compound & symmetry & case & functional & remark & Q at fixed vacancy concentration [eV] \\
\hline
ZrC & Fm-3m & nickel diffusion via vacancies, on the Zr sublattice, in a pair with one Zr vacancy & r2SCAN & this method missed its lab check; a lower path may be missing & 1.95 \\
Ta2AlC & P63/mmc & calcium diffusion via vacancies, starting from Ca_Al + V_Al, lowest-energy pair with Ca moved to the Ta site & r2SCAN & this method missed its lab check; an upper bound & 0.85 \\
W2C & P-31m & manganese diffusion via vacancies, on the W sublattice, in a pair with one W vacancy & r2SCAN & this method missed its lab check; a lower path may be missing & 2.69 \\
RhSi & Pnma & nickel diffusion via vacancies, Rh sublattice, paired with V_Rh, lattice parameters b < a < c & optB86b-vdW on r²SCAN geometries & the same calculation in r2SCAN missed its lab check & 2.42 \\
Ti2N & P42/mnm & calcium diffusion via vacancies, on the Ti sublattice, in a pair with one Ti vacancy & r2SCAN & this method missed its lab check & 2.07 \\
OsAl & Pm-3m & lithium diffusion via vacancies, on the Al sublattice, in a pair with one Al vacancy & optB86b-vdW on r²SCAN geometries & the same calculation in r2SCAN missed its lab check; a lower, disordered structure isn't counted; a lower path may be missing & 2.90 \\
TaN & P-62m & Cr migration by the vacancy mechanism, on Ta's site, paired with a vacancy of Ta & PBEsol on r²SCAN geometries & the same calculation in r2SCAN missed its lab check; may not be converged with the cell's size & 4.49 \\
RuSi & Pm-3m & Sn migration by the vacancy mechanism, on Si's site, paired with a vacancy of Si & optB86b-vdW on r²SCAN geometries & the same calculation in r2SCAN missed its lab check & 2.04 \\
Ni2Si & Pnma & iridium diffusion via vacancies, Ni sublattice, paired with V_Ni, lattice parameters b < a < c & RPBE on r²SCAN geometries & the same calculation in r2SCAN missed its lab check & 1.12 \\
Ni2Al3 & P-3m1 & Pd migration by the vacancy mechanism, on Ni's site, paired with a vacancy of Ni & PBEsol on r²SCAN geometries & the same calculation in r2SCAN missed its lab check; the whole cell distorts, so it may depend on the cell's size & 2.47 \\
ZrN & Fm-3m & antimony diffusion via vacancies, on the Zr sublattice, in a pair with one Zr vacancy & PBEsol on r²SCAN geometries & the same calculation in r2SCAN missed its lab check & 3.99 \\
TaC & Fm-3m & antimony diffusion via vacancies, on the C sublattice, in a pair with one C vacancy & optB86b-vdW on r²SCAN geometries & the same calculation in r2SCAN missed its lab check; may not be converged with the cell's size & 3.43 \\